Simulation summary

We ran optB88-vdW on the (100) surface of ZrNbGa (space group P4/nmm) (3.8 Å film) and found that its E_vac − E_F is 4.0 eV.

When the (101) surface of WGe2 (space group I4/mmm) (9.2 Å film) is calculated with TASK, the E_vac − E_F is 4.7 eV.

When the (100) surface of body-centered tetragonal gallium (11.2 Å slab) is calculated with GGA-PBEsol, the E_vac − E_F is 4.2 eV. As measured, Ga (phase not stated) has a work function of 4.2 eV (polycrystal or average over low-index faces).

When the (0001) surface of Al2Ga2Co3 (space group #166) (12.8 Å slab) is calculated with SOGGA, the E_vac − E_F is 4.8 eV.

We ran r²SCAN on the (100) surface of Ni2CoMo3Si3 (space group #44) (7.4 Å slab) and found that its E_vac − E_F is 4.8 eV.

We ran optPBE-vdW on the (100) surface of Zn4RuLa2 (space group #129) (10.6 Å slab) and found that its E_vac − E_F is 3.9 eV.

We ran DFT-LDA on the (001) surface of marcasite-type ruthenium dinitride (6.7 Å slab) and found that its E_vac − E_F is 4.4 eV.

When the (11-20) surface of NiCoTaSi3 (space group #160) (3.9 Å slab) is calculated with SOGGA, the E_vac − E_F is 4.5 eV.

We ran r2SCAN-L on the (0001) surface of MoV4 (space group #166) (13.0 Å slab) and found that its E_vac − E_F is 3.8 eV.

We ran r²SCAN on the (11-20) surface of HfPo (space group P63/mmc) (3.7 Å film) and found that its E_vac − E_F is 3.6 eV.

When Br substituting for Te (next to 3 Bi) in a sheet of BiSbSeTe2 (12.5% Br) is calculated with HSE12s (remark: doubtful), the E_vac − E_F is 4.2 eV.

We ran r2SCAN+D3(BJ) on a Nb atom occupying a Sn lattice site (Nb_Sn) (next to 4 S and 2 Te) in a sheet of Sn2S3Te (1 out of 12) and found that its E_vac − E_F is 5.4 eV.

We ran WC on a (100) film of LaAgAsF (about 8 Å thick (on the ordered crystal's own axes), with Cl for the outermost F) and found that its E_vac − E_F is 4.2 eV.

We ran HISS on the (100) surface of Sc2RuZn4 (space group P4/nmm) (10.0 Å film) and found that its E_vac − E_F is 4.1 eV.

We ran GGA-PBEsol on the (100) surface of SnNi2LaP (space group #129) (6.4 Å slab) and found that its E_vac − E_F is 3.6 eV.

We ran r2SCAN+D3(BJ)-ATM on the (101) surface of Sn2Pd4La (space group #140) (14.6 Å slab) and found that its E_vac − E_F is 4.0 eV.